DFT results

Task: estimate the HSE06 on r2SCAN geometries result for a Ga atom (bonded to 4 O; 3.90 Å from the defect) at an O vacancy holding one H (charge +1; as H on metal; the missing O was bonded to 2 In and 2 Zn; nearest metals Zn at 2.0 Å, In at 2.1 Å, In at 2.1 Å, Ga at 3.7 Å and Ga at 3.7 Å) in a-InGaZnO (In:Ga:Zn = 5:1:6) (remark: such values missed their lab check; a learned potential made the glass; includes a lasting rearrangement of the glass).
Answer: C_Q (e²qQ/h) of ⁷¹Ga -14.8 MHz